We ran r²SCAN molecular dynamics on the recoil ejection of HCl from the surface of initially bare amorphous HfO2, then modified (added HCl: 10.0 per nm²) (kick along the outward normal to the group HCl as a whole, which has no covalent bonds to the surface and whose Cl lies 1.31 Å below the highest atom, 1.19 nm² cell at 0 K, one trajectory after a recoil of 0.4014 eV) (remark: may be off, as the trajectory didn't conserve energy well; a learned potential made the glass) and found that its potential energy gain after 355.3 fs is 0.28 eV and its potential energy gain after 434.8 fs is 0.28 eV.
We ran r²SCAN molecular dynamics on one impact of a neutral 25 eV He atom on pristine tungsten (100) surface (θ = 0° from the surface normal, impact parameters b$_{1}$ = 1.21 Å and b$_{2}$ = 1.58 Å (both top-layer W), T$_{slab}$ = 0 K, depth = 0 at the topmost host atom, negative above) (remark: one trajectory, not a mean) and found that its potential energy gain after 340.9 fs is 12.37 eV.
We ran r²SCAN molecular dynamics on one impact of a neutral 5 eV Cl atom on (2×1)-reconstructed silicon (100) surface with one fluorine atom bonded to each dimer atom (polar angle 0°, aim 0.1 Å from highest Si, trajectory clearing F at 1.5 Å above the top by 0.59 Å and Si at the top by 0.10 Å, T$_{slab}$ = 0 K, depth origin at the host's highest atom, positive downward) (remark: one trajectory, not a mean) and found that its potential energy gain after 1.3 fs is -0.12 eV, its potential energy gain after 13.2 fs is -0.08 eV, its potential energy gain after 25.4 fs is 0.53 eV, its potential energy gain after 35.5 fs is 1.79 eV, its potential energy gain after 42.6 fs is 1.22 eV and its potential energy gain after 67.6 fs is 0.51 eV.
When one impact of a neutral 25 eV Ar atom on (101) α-cristobalite SiO$_{2}$ with an OCH$_{3}$ density of 4.9 nm⁻² (perpendicular incidence, aimed 0.1 Å off the highest Si atom, path 1.24 Å from H (1.9 Å above the top) and 1.33 Å from C (0.8 Å above the top), substrate at 0 K, depths from the host's highest atom, positive downward, negative above) is calculated with r²SCAN molecular dynamics (remark: the total energy wasn't well conserved; one trajectory, not a mean), the potential energy gain after 1.2 fs is -0.01 eV, the potential energy gain after 7.1 fs is 0.06 eV, the potential energy gain after 13 fs is 0.55 eV, the potential energy gain after 19 fs is 1.79 eV, the potential energy gain after 25.2 fs is 3.35 eV and the potential energy gain after 33 fs is 6.96 eV.
When the recoil ejection of Mo from the surface of (110)-oriented molybdenum with 1.2 × 10¹⁴ hydrogen atoms/cm² added to its bare surface (θ = 0° kick along the outward normal to Mo, 7.981 eV, anchored by 10 Mo-Mo and 1 Mo-H bonds, 1.11 Å below the highest atom, 0.84 nm² cell, 0 K, single trajectory) is calculated with r²SCAN molecular dynamics, the potential energy gain after 137.19 fs is 6.84 eV, the potential energy gain after 174.59 fs is 6.99 eV and the potential energy gain after 220.79 fs is 7.24 eV.
When one impact of a neutral 25 eV Ar atom on unpassivated a-Al$_{2}$O$_{3}$ (incident at 90° to the surface plane, undeflected path 0.83 Å from O and 1.21 Å from Al, respectively 1.5 and 1.9 Å beneath the highest host atom, depth positive below that atom, target temperature 0 K) is calculated with r²SCAN molecular dynamics (remark: one trajectory, not a mean; a learned potential made the glass), the potential energy gain after 48.3 fs is 11.35 eV, the potential energy gain after 86.6 fs is 15.59 eV, the potential energy gain after 136.4 fs is 11.78 eV, the potential energy gain after 154.8 fs is 10.96 eV, the potential energy gain after 173.2 fs is 10.58 eV and the potential energy gain after 206.9 fs is 9.49 eV.
We ran r²SCAN molecular dynamics on one impact of a neutral 15 eV Ar atom on bare Si0.5Ge0.5(100), with buckled dimers (p(2×2)) (incident along the normal, aimed at a point 0.1 Å from the highest atom, which is Ge, on a line that passes 0.09 Å from Ge at the top and 1.84 Å from Ge 1.7 Å below the top, slab at 0 K, depths below the host's highest atom, negative above it) (remark: one trajectory, not a mean) and found that its potential energy gain after 78.2 fs is 3.66 eV, its potential energy gain after 119.7 fs is 8.01 eV and its potential energy gain after 539.7 fs is 7.58 eV.
When the recoil ejection of GaCl from the surface of reconstructed amorphous InGaZnO$_{4}$ with OH, plus 1.7 HCl per nm² (T = 0 K, supercell area 1.16 nm², one trajectory following a 9.045 eV outward normal recoil of the whole GaCl species, with its Ga atom 1.71 Å deeper than the topmost atom and 3 Ga–O bonds to the surface) is calculated with r²SCAN molecular dynamics (remark: may be off, as the trajectory didn't conserve energy well; a learned potential made the glass), the potential energy gain after 181.3 fs is 6.44 eV, the potential energy gain after 238.68 fs is 6.54 eV, the potential energy gain after 339.18 fs is 6.41 eV and the potential energy gain after 442.68 fs is 6.64 eV.